Calculated properties

r²SCAN+U predicts that GaCrSbO6 (P42nm) has an enthalpy of formation of -1.9 eV atom⁻¹.
r²SCAN+U gives Na2MnRuO6 (P2_1/c) an enthalpy of formation of -1.5 eV atom⁻¹.
r2SCAN meta-GGA predicts that Sr2Pt3Ga4Sn (P-4m2) has an enthalpy of formation of -0.8 eV atom⁻¹.
r2SCAN meta-GGA predicts that NiCu2Zn (Pmm2) has an enthalpy of formation of -0.1 eV atom⁻¹.
r2SCAN meta-GGA predicts that SnIr3Te5 (P2/m) has an enthalpy of formation of -0.4 eV atom⁻¹.
r²SCAN+rVV10 gives Ba4Nd2Cd3Se10 (Cmc21) an enthalpy of formation of -1.8 eV atom⁻¹.
r²SCAN+rVV10 gives Sr2InBi2 (Cmc2_1) an enthalpy of formation of -0.8 eV atom⁻¹.
r2SCAN meta-GGA predicts that BaBePH (P3m1) has an enthalpy of formation of -0.8 eV atom⁻¹.
r2SCAN meta-GGA gives Mg2Ag5Au5 (C2/m) an enthalpy of formation of -0.2 eV atom⁻¹.
r2SCAN meta-GGA predicts that Sc6MgNi5 (Cmmm) has an enthalpy of formation of -0.3 eV atom⁻¹.
r2SCAN meta-GGA predicts that Sr2O(CN2) (R-3m) has an enthalpy of formation of -1.6 eV atom⁻¹.
r2SCAN meta-GGA predicts that Au2Al (Cmc21) has an enthalpy of formation of -0.3 eV atom⁻¹. Experiment gives Au2Al (phase not stated) a formation enthalpy of -25 kcal/mol (298 K).
r²SCAN+rVV10 predicts that NiRhSb6 (C2/m) has an enthalpy of formation of -0.3 eV atom⁻¹.
r²SCAN+rVV10 predicts that Ba2AuN (R-3m) has an enthalpy of formation of -0.7 eV atom⁻¹.
r²SCAN+rVV10 predicts that RbLa2AgS4 (Cmcm) has an enthalpy of formation of -1.9 eV atom⁻¹.
r2SCAN meta-GGA gives Rh2PdAl3 (P4/mmm) an enthalpy of formation of -1.1 eV atom⁻¹.
r2SCAN meta-GGA gives LaPuO2Te (I4mm) an enthalpy of formation of -3.1 eV atom⁻¹.
r2SCAN meta-GGA gives CuMg2WO6 (P1) an enthalpy of formation of -2.2 eV atom⁻¹.
r2SCAN meta-GGA predicts that Mn3GeN (Pm-3m) has an enthalpy of formation of -0.4 eV atom⁻¹.
r2SCAN meta-GGA predicts that RbV2O6H (C2/c) has an enthalpy of formation of -2.2 eV atom⁻¹.
r²SCAN+U predicts that GaV2O5 (C2/c) has an enthalpy of formation of -2.3 eV atom⁻¹.
r2SCAN meta-GGA gives Mg2Co3P (R-3m) an enthalpy of formation of -0.3 eV atom⁻¹.
r2SCAN meta-GGA gives Li2Sc2PdPtAl2 (P-4m2) an enthalpy of formation of -0.8 eV atom⁻¹.
r2SCAN meta-GGA gives La8CoPt2 (C2/m) an enthalpy of formation of -0.5 eV atom⁻¹.
r2SCAN meta-GGA predicts that NaCoPu2N4 (Cmcm) has an enthalpy of formation of -0.8 eV atom⁻¹.
r2SCAN meta-GGA gives Zr2Cu2In (Cmmm) an enthalpy of formation of -0.3 eV atom⁻¹.
r2SCAN meta-GGA gives Y5Rh2O12 (C2/m) an enthalpy of formation of -2.9 eV atom⁻¹.
r2SCAN meta-GGA gives YScMgAg (P4mm) an enthalpy of formation of -0.2 eV atom⁻¹.
r²SCAN+rVV10 gives Ba2CrS4 (Pnma) an enthalpy of formation of -1.8 eV atom⁻¹.
r²SCAN+rVV10 predicts that C2H3N3OS (P-1) has an enthalpy of formation of -0.2 eV atom⁻¹.
r2SCAN meta-GGA predicts that Ca6AgSi2 (Immm) has an enthalpy of formation of -0.3 eV atom⁻¹.
r2SCAN meta-GGA predicts that ScMg2Ag (I4/mmm) has an enthalpy of formation of -0.2 eV atom⁻¹.